Calculated properties

1. Cd2Zn2S3Se in R3m, Sb substituting for Cd (site 1 of 2), 1 in 8: r²SCAN (remark: doubtful: the cell's symmetry or starting geometry may have kept it from a lower structure) mean dopant–neighbour distance over the 4 closest atoms 2.712 angstrom
2. KAg3ZrSe4 in P-43m, Cd substituting for Ag, 8.33% Cd: r²SCAN mean dopant–neighbour distance over the 4 closest atoms 2.764 angstrom, volume change per atom 1.213 %
3. MgAl2O4 in I41/amd, H substituting for O, 1 in 16: r²SCAN (remark: doubtful: the result may have an error that comes from the set-up or the analysis) mean dopant–neighbour distance over the 4 closest atoms 1.951 angstrom
4. Ba4In2O in P21/m, S substituting for O, 1 in 4: r²SCAN mean dopant–neighbour distance over the 4 closest atoms 3.032 angstrom, volume change per atom 1.816 %
5. Ag₄TeO₄S in P2₁3, #198, Br_S, site fraction 1/4: r²SCAN mean dopant–neighbour distance over the 4 closest atoms 1.795 angstrom, volume change per atom 0.222 %
6. ordered InAs₀.₃₇₅Sb₀.₆₂₅ in Cm, #8, S_As (site 2 of 3), site fraction 1/9: r²SCAN (remark: doubtful: the k-mesh, or the interpolation on it, may be too coarse) mean dopant–neighbour distance over the 4 closest atoms 2.736 angstrom
7. Tl₃NbS₄ in I4̄3m, #217, Hg_Tl, 16.7% Hg doping: r²SCAN mean dopant–neighbour distance over the 4 closest atoms 2.954 angstrom, volume change per atom -2.924 %
8. GeSi₃C₃Sn in C2, #5, N_C (site 4 of 4), site fraction 1/12: r²SCAN (remark: doubtful: a label or description may not fit the structure that was computed) mean dopant–neighbour distance over the 4 closest atoms 2.131 angstrom
9. La2MnIr3P4 in P-4m2, Ti substituting for Mn, 1 in 4: r²SCAN (remark: doubtful: the result may have an error that comes from the set-up or the analysis) mean dopant–neighbour distance over the 4 closest atoms 2.492 angstrom
10. ZnSiO₃ in Ibam, #72, Cu_Si, site fraction 1/8: GGA-PBEsol mean dopant–neighbour distance over the 4 closest atoms 1.800 angstrom, volume change per atom -6.030 %
11. 8H-SiC, Se_C (site 4 of 4), 12.5% Se doping: r²SCAN mean dopant–neighbour distance over the 4 closest atoms 2.877 angstrom, volume change per atom 15.61 %
12. fergusonite LaNbO₄, Fe_Nb, site fraction 1/4: GGA-PBEsol mean dopant–neighbour distance over the 4 closest atoms 1.731 angstrom
13. Ca₂Zn₇In in P4̄m2, #115, Ni_Zn (site 3 of 5), 14.3% Ni doping: r²SCAN mean dopant–neighbour distance over the 4 closest atoms 2.595 angstrom, volume change per atom -3.776 %
14. α-cristobalite SiO2 in P41212, Au substituting for Si, 12.5% Au: r²SCAN mean dopant–neighbour distance over the 4 closest atoms 1.943 angstrom, volume change per atom 2.382 %
15. ScO₂ in C2/m, #12, P_O (next to 4 Sc), site fraction 1/16: HSE06 mean dopant–neighbour distance over the 4 closest atoms 2.408 angstrom, volume change per atom 7.093 %
16. Cd₃SbBr₃ in Pm, #6, Ga_Cd (site 1 of 3), site fraction 1/12: r²SCAN mean dopant–neighbour distance over the 4 closest atoms 3.058 angstrom, volume change per atom -1.147 %
17. La₅Si₃O in Fmmm, #69, N_O, site fraction 1/4: r²SCAN mean dopant–neighbour distance over the 4 closest atoms 2.353 angstrom, volume change per atom 0.224 %
18. Ag₃AsO₄ in P4̄3n, #218, Al_Ag, 8.33% Al doping: r²SCAN mean dopant–neighbour distance over the 4 closest atoms 1.766 angstrom, volume change per atom 0.531 %
19. CaYO₄ in Cm, #8, P_O (site 2 of 4), 6.25% P doping: r²SCAN mean dopant–neighbour distance over the 4 closest atoms 1.863 angstrom, volume change per atom 5.161 %
20. ordered Cd₀.₆₂₅Hg₀.₃₇₅Te in Cm, #8, Ga_Hg (site 3 of 3), site fraction 1/9: r²SCAN (remark: doubtful: the k-mesh, or the interpolation on it, may be too coarse) mean dopant–neighbour distance over the 4 closest atoms 2.720 angstrom
21. scheelite-type BaWO₄, Ag_W, site fraction 1/4: r²SCAN mean dopant–neighbour distance over the 4 closest atoms 1.944 angstrom, volume change per atom 0.431 %
22. In₃Ga₃AlSb₇ in Cm, #8, Sn_In (site 2 of 3), site fraction 1/9: r²SCAN (remark: doubtful: the k-mesh, or the interpolation on it, may be too coarse) mean dopant–neighbour distance over the 4 closest atoms 2.856 angstrom, volume change per atom 0.979 %
23. Sc₂SSe₂ in Immm, #71, As_Se, 4.17% As doping: r²SCAN (remark: doubtful: the k-mesh, or the interpolation on it, may be too coarse) mean dopant–neighbour distance over the 4 closest atoms 2.682 angstrom
24. La₂Cu₂O₅ in Pbam, #55, Se_Cu, site fraction 1/8: r²SCAN (remark: doubtful: the cell's symmetry or starting geometry may have kept it from a lower structure) mean dopant–neighbour distance over the 4 closest atoms 1.985 angstrom
25. AgGaTe2 in I-42d, Be on the Ag site, site fraction 1/8: r²SCAN mean dopant–neighbour distance over the 4 closest atoms 2.502 angstrom, volume change per atom -1.258 %
26. CuInTe2 in I-42d, Sc substituting for Cu, 1 in 8: r²SCAN mean dopant–neighbour distance over the 4 closest atoms 2.795 angstrom, volume change per atom 3.505 %
27. tetragonal scheelite BiVO₄ in I4₁/a, #88, Y_V, 25% Y doping: HSE06 mean dopant–neighbour distance over the 4 closest atoms 2.206 angstrom, volume change per atom 5.734 %
28. cubic Zn₃N₂, Se_Zn, site fraction 1/24: r²SCAN (remark: doubtful: a label or description may not fit the structure that was computed) mean dopant–neighbour distance over the 4 closest atoms 2.287 angstrom
29. AuGaTe2 in P1, I substituting for Te (site 1 of 4), 1 in 12: r2SCAN+D3(BJ) mean dopant–neighbour distance over the 4 closest atoms 3.126 angstrom, volume change per atom -1.402 %
30. 2H-Ge, Li_Ge, 2.08% Li doping: r²SCAN (remark: doubtful: the k-mesh, or the interpolation on it, may be too coarse) mean dopant–neighbour distance over the 4 closest atoms 2.438 angstrom
31. antifluorite Mg₂Si, Zr_Mg, site fraction 1/32: r²SCAN (remark: doubtful) mean dopant–neighbour distance over the 4 closest atoms 2.705 angstrom
32. chalcopyrite CdSnAs2 in I-42d, Zn substituting for Cd, 1 in 8: GGA-PBEsol mean dopant–neighbour distance over the 4 closest atoms 2.498 angstrom, volume change per atom -1.312 %